IrAg2Zn8 in Immm by r²SCAN+D3(BJ)-ATM -> average DOS within approximately ±0.4 eV of the Fermi level 0.240 states/eV per atom
YRuSi (100) in P4/nmm, 14.6 Å film by DFT-r2SCAN -> E_vac − EF 3.72 eV
BaAu2Bi4 in P42/mnm by rMGGAC -> average DOS within approximately ±0.4 eV of the Fermi level 0.425 states/eV per atom
Mg3IrCu2 in P-3m1, Fe substituting for Cu (site 3 of 3), 1 in 12 by r²SCAN+rVV10 -> substitutional energy 0.91 eV
silica (SiO2) in P6322 by HSE06+BSE -> binding energy E_bind of the lowest momentum-direct exciton 1.453 eV, n_BSE(589 nm) 1.481; vs measured: SiO2 (quartz, P3121): refractive index 1.553 (at 589.3 nm, 293 K); SiO2 (α-quartz, P3121): exciton binding energy 0.6 eV (single crystal, approximate, absorption edge minus first exciton peak)
VPd2Cu (110) in P4/mmm, 3.8 Å film by PBEsol+SOC -> E_vac − EF 4.69 eV
VNi6Ge6 in P6/mmm by PET-OMat-S (machine-learned potential) -> minimum optical phonon frequency ω_min at the Γ point (imaginary modes negative) -63.27 cm-1
AgIn4 in I4/m by HISS -> average DOS within approximately ±0.2 eV of the Fermi level 0.376 states/eV per atom
Ti2MoP2 in P4/mbm by DFT (LDA) -> ΔEf -1.09 eV per atom
CaCdI4 in C2/m, two-dimensional (2D) nanosheet, 2 layers by r²SCAN+D3(BJ)+SOC -> electron affinity χ 3.93 eV
PdNb2S4Se2 in C2/m, Ga substituting for Pd, 1 in 5 by HSE06+D3(BJ) -> average DOS within approximately ±0.4 eV of the Fermi level 0.116 states/eV per atom
FeIr3 in P4/mmm, Cd substituting for Ir (site 1 of 2), 1 in 24 by DFT-HSE06 -> substitutional energy 0.81 eV
Sc6RuCo in I4/mmm, (100) surface, 8.9 Å film by DFT-PBEsol -> magnetic moment per atom 0.09 μB per atom
Au4SnSiSb2 in Imma by DFT-PBEsol -> volume 21.2 A^3/atom
BaPtAs2O8 in P-3, Sb substituting for As, 1 in 6 by DFT-HSE06 (remark: doubtful: it includes the strain energy of another functional's geometry) -> substitutional energy 1.12 eV
Ta4Mo in R-3m, (0001) surface, 9.4 Å film by DFT-PBEsol -> surface energy γ 3.49 J m-2
Zr2SiGeO8 in I-4m2 by DFT-HSE06 -> bulk modulus B 221 GPa
Ti2WMoTe8 in P-6m2, neutral Mo vacancy, 48-atom cell, from the pure elements by PET-MAD-S 1.6 (machine-learned potential) (remark: doubtful: it includes the strain energy of another functional's geometry) -> formation energy E_f 2.93 eV
Ti2AlSn in P4/mmm, neutral C interstitial, 32-atom cell, from the pure elements by DFT-r2SCAN -> formation energy E_f -0.61 eV
Sr2Au3Ga6 (10-10) in P-62m, 20.3 Å film by r²SCAN+rVV10 -> E_vac − EF 3.50 eV
Ni2SnAs in Pmmn, (001) surface, 19.5 Å film by mBEEF (remark: doubtful: it includes the strain energy of another functional's geometry) -> surface energy γ 1.11 J m-2
WReSe4, sheet by optB88-vdW -> calculated band gap Eg 0.00 eV
YNi2Zn3 in P6/mmm, Hf substituting for Y, 1 in 6 by OFR2 (remark: doubtful: it includes the strain energy of another functional's geometry) -> substitutional energy 0.68 eV
alpha-tin monosulfide in Pnma, Ir substituting for Sn, 1 in 16 by DFT (LDA) (remark: doubtful) -> net spin magnetic moment per cell 0.002 μB, maximum local spin moment 0.000 μB
ZrAuAl2 in P4/mmm by HSE03 -> average DOS within approximately ±0.4 eV of the Fermi level 0.352 states/eV per atom
Mg4STe3 in Pmm2, neutral Mg vacancy (next to 4 Te), 32-atom cell by DD-r²SCANH -> calculated largest spacing between adjacent energy levels near the Fermi level 1.812 eV, net spin magnetic moment per cell 1.999 μB, maximum local spin moment 0.321 μB
HfMoGe (100) in Pnma, 10.4 Å film by HSE12s -> calculated band gap Eg 0.00 eV
In2HfO5, (001) film, about 11 Å thick (on the ordered crystal's own axes), with V for the outermost In by DFT-r2SCAN -> magnetic moment per atom 0.25 μB per atom
Cd5ZnSe3Te3 in P3m1, neutral antisite Se on the Te sublattice (site 1 of 3), 36-atom cell, from the pure elements by PBEsol+D3 (remark: doubtful: it includes the strain energy of another functional's geometry) -> formation energy E_f -0.46 eV
Rb2LiVF6 in Fm-3m, Ni substituting for V, 1 in 4 by DFT-PBEsol (remark: doubtful) -> spin polarization near the Fermi level 100 %
ZrTiSb2 in P21 by DFT-HSE06 -> average DOS within approximately ±0.2 eV of the Fermi level 0.373 states/eV per atom
RuCu2Al3 in P4/mmm, neutral Al vacancy (8-fold site), 24-atom cell, from the pure elements by DFT-r2SCAN -> formation energy E_f 1.52 eV